GeSSe$_{7}$Sn$_{3}$, freestanding sheet by PBE+D3(BJ) (remark: doubtful) => electron band mass 0.34 m₀